Calculated properties

- an O vacancy near the interface of amorphous Al2O3 on amorphous SiO2, 5.2 Å into the amorphous Al2O3 from interface 1, total charge 0, reaction: among the atoms of the O vacancy + H2, a step that breaks Al-O, Al-H, Al-H, Al-O, Al-H and Al-O and forms Al-O, Al-O, Al-O and Al-H: r²SCAN+rVV10 (remark: one path at one site in one model; the products have a lower arrangement; the end differs between HSE06 and r2SCAN; not checked against measurements) final-state energy on the reaction path, measured from the unreacted neutral site and isolated H₂ -0.89 eV